First-principles data

orthorhombic Mn3Co3Ga2 in No. 47 | r2SCAN meta-GGA (remark: metallic, and in good metals electrons carry most of the heat) | bulk over shear modulus: 1.78 | longitudinal sound speed: 4.79 km/s | transverse sound speed: 2.71 km/s | mean sound speed: 3.02 km/s | Debye temperature: 384 K | minimum lattice thermal conductivity: 1.0 W/(m K)
cubic Tl2TeCl6 in No. 225 | r²SCAN+rVV10 | bulk over shear modulus: 2.18 | longitudinal sound speed: 2.72 km/s | transverse sound speed: 1.45 km/s | mean sound speed: 1.62 km/s | Debye temperature: 159 K | minimum lattice thermal conductivity: 0.34 W/(m K)
tetragonal HfNi2Ga5 in No. 139 | r2SCAN meta-GGA (remark: metallic, and in good metals electrons carry most of the heat) | bulk over shear modulus: 1.83 | longitudinal sound speed: 4.91 km/s | transverse sound speed: 2.76 km/s | mean sound speed: 3.07 km/s | Debye temperature: 376 K | minimum lattice thermal conductivity: 0.98 W/(m K)
orthorhombic MnWN2 in No. 57 | r2SCAN meta-GGA | bulk over shear modulus: 2.04 | longitudinal sound speed: 6.35 km/s | transverse sound speed: 3.46 km/s | mean sound speed: 3.86 km/s | Debye temperature: 530 K | minimum lattice thermal conductivity: 1.6 W/(m K)
tetragonal CaAg2TiS4 in No. 121 | r2SCAN meta-GGA | bulk over shear modulus: 6.01 | longitudinal sound speed: 4.15 km/s | transverse sound speed: 1.53 km/s | mean sound speed: 1.74 km/s | Debye temperature: 179 K | minimum lattice thermal conductivity: 0.48 W/(m K)
Na2UTeO7 in Ama2 | r2SCAN meta-GGA | bulk over shear modulus: 1.75 | longitudinal sound speed: 5.05 km/s | transverse sound speed: 2.88 km/s | mean sound speed: 3.20 km/s | Debye temperature: 400 K | minimum lattice thermal conductivity: 1.1 W/(m K)
tetragonal CaNiRh2C in No. 123 | r2SCAN meta-GGA (remark: metallic, and in good metals electrons carry most of the heat) | bulk over shear modulus: 2.37 | longitudinal sound speed: 5.98 km/s | transverse sound speed: 3.11 km/s | mean sound speed: 3.48 km/s | Debye temperature: 437 K | minimum lattice thermal conductivity: 1.2 W/(m K)
tetragonal Ca5Pd4Ag in No. 123 | r2SCAN meta-GGA (remark: metallic, and in good metals electrons carry most of the heat) | bulk over shear modulus: 2.19 | longitudinal sound speed: 4.05 km/s | transverse sound speed: 2.16 km/s | mean sound speed: 2.41 km/s | Debye temperature: 255 K | minimum lattice thermal conductivity: 0.59 W/(m K)
orthorhombic ScRh3Si2 in No. 74 | r2SCAN meta-GGA (remark: metallic, and in good metals electrons carry most of the heat) | bulk over shear modulus: 1.85 | longitudinal sound speed: 6.42 km/s | transverse sound speed: 3.60 km/s | mean sound speed: 4.00 km/s | Debye temperature: 481 K | minimum lattice thermal conductivity: 1.2 W/(m K)
monoclinic Y2BiGaS6 in No. 11 | r²SCAN+rVV10 | bulk over shear modulus: 1.86 | longitudinal sound speed: 3.84 km/s | transverse sound speed: 2.15 km/s | mean sound speed: 2.39 km/s | Debye temperature: 243 K | minimum lattice thermal conductivity: 0.53 W/(m K)
rhombohedral BaPtF6 in No. 148 | r2SCAN meta-GGA | bulk over shear modulus: 1.70 | longitudinal sound speed: 3.51 km/s | transverse sound speed: 2.02 km/s | mean sound speed: 2.24 km/s | Debye temperature: 275 K | minimum lattice thermal conductivity: 0.72 W/(m K)
monazite-type LaCrO4 | r²SCAN+U | bulk over shear modulus: 2.44 | longitudinal sound speed: 5.65 km/s | transverse sound speed: 2.91 km/s | mean sound speed: 3.26 km/s | Debye temperature: 405 K | minimum lattice thermal conductivity: 1.1 W/(m K)
rhombohedral Cu6RhF12 in No. 148 | r2SCAN meta-GGA (remark: metallic, and in good metals electrons carry most of the heat) | bulk over shear modulus: 3.60 | longitudinal sound speed: 4.54 km/s | transverse sound speed: 2.04 km/s | mean sound speed: 2.30 km/s | Debye temperature: 302 K | minimum lattice thermal conductivity: 0.93 W/(m K)
monoclinic Ca2InBiSb in No. 11 | r²SCAN+rVV10 (remark: metallic, and in good metals electrons carry most of the heat) | bulk over shear modulus: 1.86 | longitudinal sound speed: 3.60 km/s | transverse sound speed: 2.01 km/s | mean sound speed: 2.24 km/s | Debye temperature: 213 K | minimum lattice thermal conductivity: 0.43 W/(m K)
monoclinic NaSc(SO4)2 in No. 12 | r2SCAN meta-GGA | bulk over shear modulus: 1.33 | longitudinal sound speed: 5.12 km/s | transverse sound speed: 3.14 km/s | mean sound speed: 3.46 km/s | Debye temperature: 438 K | minimum lattice thermal conductivity: 1.1 W/(m K)
DyZn3 in Pnma | r2SCAN meta-GGA (remark: metallic, and in good metals electrons carry most of the heat) | bulk over shear modulus: 1.85 | longitudinal sound speed: 4.13 km/s | transverse sound speed: 2.31 km/s | mean sound speed: 2.58 km/s | Debye temperature: 293 K | minimum lattice thermal conductivity: 0.71 W/(m K)
monoclinic Ba2BS6 in No. 14 | r²SCAN+rVV10 | bulk over shear modulus: 2.33 | longitudinal sound speed: 3.78 km/s | transverse sound speed: 1.97 km/s | mean sound speed: 2.21 km/s | Debye temperature: 224 K | minimum lattice thermal conductivity: 0.50 W/(m K)
orthorhombic La2PtO4 in No. 64 | r2SCAN meta-GGA | bulk over shear modulus: 4.65 | longitudinal sound speed: 4.67 km/s | transverse sound speed: 1.91 km/s | mean sound speed: 2.16 km/s | Debye temperature: 260 K | minimum lattice thermal conductivity: 0.77 W/(m K)
tetragonal CaHfPd2 in No. 123 | r2SCAN meta-GGA (remark: metallic, and in good metals electrons carry most of the heat) | bulk over shear modulus: 2.45 | longitudinal sound speed: 3.91 km/s | transverse sound speed: 2.01 km/s | mean sound speed: 2.25 km/s | Debye temperature: 246 K | minimum lattice thermal conductivity: 0.59 W/(m K)
tetragonal Mg2HgZnSe4 in No. 121 | r²SCAN+rVV10 | bulk over shear modulus: 3.01 | longitudinal sound speed: 3.95 km/s | transverse sound speed: 1.89 km/s | mean sound speed: 2.13 km/s | Debye temperature: 215 K | minimum lattice thermal conductivity: 0.49 W/(m K)
triclinic C2H5CdN3O5S in No. 2 | r²SCAN+rVV10 | bulk over shear modulus: 2.47 | longitudinal sound speed: 3.78 km/s | transverse sound speed: 1.94 km/s | mean sound speed: 2.17 km/s | Debye temperature: 291 K | minimum lattice thermal conductivity: 0.86 W/(m K)
hexagonal TiNb2Zn6 in No. 191 | r2SCAN meta-GGA (remark: metallic, and in good metals electrons carry most of the heat) | bulk over shear modulus: 1.46 | longitudinal sound speed: 5.87 km/s | transverse sound speed: 3.51 km/s | mean sound speed: 3.89 km/s | Debye temperature: 468 K | minimum lattice thermal conductivity: 1.2 W/(m K)
trigonal V2W4Mo3 in No. 164 | r2SCAN meta-GGA (remark: metallic, and in good metals electrons carry most of the heat) | bulk over shear modulus: 2.25 | longitudinal sound speed: 5.70 km/s | transverse sound speed: 3.01 km/s | mean sound speed: 3.37 km/s | Debye temperature: 405 K | minimum lattice thermal conductivity: 1.1 W/(m K)
Yb2Ti2O7 in Fd-3m | r2SCAN meta-GGA | bulk over shear modulus: 1.84 | longitudinal sound speed: 6.92 km/s | transverse sound speed: 3.88 km/s | mean sound speed: 4.32 km/s | Debye temperature: 571 K | minimum lattice thermal conductivity: 1.6 W/(m K)
orthorhombic ScHfZrAl in No. 47 | r2SCAN meta-GGA (remark: metallic, and in good metals electrons carry most of the heat) | bulk over shear modulus: 1.74 | longitudinal sound speed: 4.88 km/s | transverse sound speed: 2.78 km/s | mean sound speed: 3.09 km/s | Debye temperature: 335 K | minimum lattice thermal conductivity: 0.77 W/(m K)
Ag3ZrTe4 in P-43m | r²SCAN+rVV10 (remark: metallic, and in good metals electrons carry most of the heat) | bulk over shear modulus: 4.50 | longitudinal sound speed: 2.04 km/s | transverse sound speed: 0.85 km/s | mean sound speed: 0.96 km/s | Debye temperature: 90 K | minimum lattice thermal conductivity: 0.21 W/(m K)
monoclinic CaV5O7 in No. 14 | r²SCAN+U | bulk over shear modulus: 2.54 | longitudinal sound speed: 7.40 km/s | transverse sound speed: 3.76 km/s | mean sound speed: 4.21 km/s | Debye temperature: 575 K | minimum lattice thermal conductivity: 1.7 W/(m K)
monoclinic Ba5Ge2N6 in No. 15 | r2SCAN meta-GGA | bulk over shear modulus: 2.71 | longitudinal sound speed: 4.20 km/s | transverse sound speed: 2.09 km/s | mean sound speed: 2.34 km/s | Debye temperature: 256 K | minimum lattice thermal conductivity: 0.63 W/(m K)
cubic Ba2NiIrO6 in No. 225 | r²SCAN+U | bulk over shear modulus: 1.88 | longitudinal sound speed: 5.56 km/s | transverse sound speed: 3.10 km/s | mean sound speed: 3.45 km/s | Debye temperature: 437 K | minimum lattice thermal conductivity: 1.2 W/(m K)
tetragonal Cu2GaAlSe4 in No. 121 | r2SCAN meta-GGA | bulk over shear modulus: 2.29 | longitudinal sound speed: 4.68 km/s | transverse sound speed: 2.46 km/s | mean sound speed: 2.75 km/s | Debye temperature: 294 K | minimum lattice thermal conductivity: 0.69 W/(m K)
hexagonal W3MoTe6Se2 in No. 187 | r²SCAN+rVV10 | bulk over shear modulus: 1.29 | longitudinal sound speed: 3.12 km/s | transverse sound speed: 1.93 km/s | mean sound speed: 2.13 km/s | Debye temperature: 219 K | minimum lattice thermal conductivity: 0.46 W/(m K)
orthorhombic Nd3TaO7 in No. 20 | r2SCAN meta-GGA | bulk over shear modulus: 1.80 | longitudinal sound speed: 5.70 km/s | transverse sound speed: 3.22 km/s | mean sound speed: 3.58 km/s | Debye temperature: 435 K | minimum lattice thermal conductivity: 1.1 W/(m K)